Calculated properties

crystal, space group, case, method, remark, result, experiment
Sr2Pd3, Immm, -, DFT-PBEsol, -, bulk modulus 71 GPa, -
K4Se3S, P3m1, -, DFT-PBEsol, -, longitudinal speed of sound in a polycrystal 3.236 km/s; transverse speed of sound in a polycrystal 1.844 km/s; elastic Debye temperature 192.4 K, -
HfZr2TiN4, No. 47, -, DFT-PBEsol, -, density of states within about 0.2 eV of the Fermi level 0.353 states/eV per atom; shear modulus (Hill average) 167.9 GPa; Young's modulus (Hill average) 418.0 GPa; Poisson's ratio (Hill average) 0.244; longitudinal speed of sound in a polycrystal 7.578 km/s; transverse speed of sound in a polycrystal 4.408 km/s, -
K2TeO3, No. 150, -, DFT-PBEsol, -, lowest optical phonon at the zone centre (negative if imaginary) 63.61 cm⁻¹; mean electronic relative permittivity 2.887; long-wavelength refractive index (mean over directions) 1.699; birefringence (extraordinary less ordinary index) -0.061, -
Hg2Zn3S4Se, No. 160, -, DFT-PBEsol, -, formation energy -0.52 eV/atom, -
Y2Zn6Mg, No. 164, -, PET-MAD-S 1.6 (machine-learned potential), -, elastic constant C44 34.11 GPa; Poisson's ratio (Hill average) 0.351; longitudinal speed of sound in a polycrystal 4.023 km/s; transverse speed of sound in a polycrystal 1.927 km/s; elastic Debye temperature 243.2 K, -
InCoF6, R-3, -, HLE17, -, largest spin moment on one atom 3.130 μB, -
alpha-SnS, Pnma, -, DFT-r2SCAN, -, calculated band gap 1.17 eV, "band gap 1.1 eV (herzenbergite, indirect)"
CaAu2Ag2, I4/mmm, -, DFT-PBEsol, -, bulk modulus 87 GPa, -
Y3GaN, No. 221, -, DFT-PBEsol, -, bulk modulus 96 GPa, -
AuSnSb2, No. 65, P = 1 GPa, rev-vdW-DF2, -, volume 26.9 Å³/atom, -
YNiZnSi2, No. 119, -, PBEsol+DMFT, -, largest lasting moment of a d shell in the paramagnet 0.014 μB; largest instantaneous moment of a d shell 0.956 μB; mass enhancement of the quasiparticles 1.080, -
SrCdOSe, No. 186, -, MACE-MPA-0 (machine-learned potential), -, elastic constant C44 20.52 GPa; Poisson's ratio (Hill average) 0.308; longitudinal speed of sound in a polycrystal 3.811 km/s; transverse speed of sound in a polycrystal 2.008 km/s; elastic Debye temperature 232.8 K, -
NaYW2O8, No. 82, -, DFT-r2SCAN, doubtful, electron effective mass 2.18 m_e, -
RuCuGa2, P4/mmm, -, DFT-HSE06, -, calculated band gap 0.00 eV, -
YNi2GeP, No. 107, -, PET-OMat-S (machine-learned potential), -, volume 15.1 Å³/atom, -